Computed values

rev-vdW-DF2 predicts that the band of the bend of SiH bonded to three Si (2 modes per cell) at the reacting site after the step GeH4(g) → GeH3* + H* (at an adatom and the nearest rest atom (bare Si and bare Si)) on clean Si(111)-2×2 with adatoms (lateral cell size 1.5 nm²) (remark: not checked against measurements; the product may have lower forms) has an infrared intensity (per cell, field normal to the surface) of 0.0 km/mol.
r2SCAN+rVV10 gives the band of the symmetric Si-C stretch of CH3 bonded to Si (mixed with the motion of the slab's own bonds; one mode per cell) at the reacting site before the step O-H* + O-SiMe2(NMe2)* → (O)2SiMe2* + HNMe2 (earlier: SiMe2(NMe2)2 binds at O-H and loses NMe2 as HNMe2) on a-SiO2 with 4.1 surface OH sites per nm² (lateral cell size 1.5 nm²) (remark: not checked against measurements; one small patch, and a learned potential made the glass; less sure, as it couples to atoms that were held) an infrared intensity (per cell, field normal to the surface) of 5.7 km/mol.